trigonal In3Ga2AlP6 [P3m1] was studied in DFT-PBE, where its hole mass (harmonic mean over directions) equals 0.210 m_e.

Zn3S2Te [P3m1] was studied in DFT (LDA) (remark: doubtful: the gap is so narrow that the bands may be inverted), where its hole mass (harmonic mean over directions) equals 0.221 m_e.

Within DFT-PBE, orthorhombic CsSnClI2 [Pmmm] is found to have a hole mass (harmonic mean over directions) of 0.397 m_e, a shear modulus (Hill average) of 5.64 GPa, a Young's modulus (Hill average) of 15.07 GPa, a Poisson's ratio (Hill average) of 0.337 and a longitudinal speed of sound in a polycrystal of 2.371 km/s.

Within DFT-PBEsol, monoclinic BaCaMg4Bi4 [P2/m] is found to have a hole mass (harmonic mean over directions) of 0.093 m_e.

Within DFT-PBEsol, orthorhombic SnGeSi2O8 [Immm] (+2% [100] uniaxial strain, lateral dimensions fixed) is found to have a hole mass (harmonic mean over directions) of 1.318 m_e, an energy relative to the unstrained cell of 5.760 meV/atom and a uniaxial stress, positive in tension of 10.27 GPa.

monoclinic SnZnO2 [C2/m] was studied in DFT (LDA) (remark: doubtful: the gap is so narrow that the bands may be inverted), where its hole mass (harmonic mean over directions) equals 1.640 m_e.

Within DFT (LDA), monoclinic In3AlO6 [Cm] (remark: doubtful) is found to have a hole mass (harmonic mean over directions) of 0.977 m_e.

Within DFT (LDA), SrReH9 [P63/mmc] is found to have a hole mass (harmonic mean over directions) of 0.512 m_e.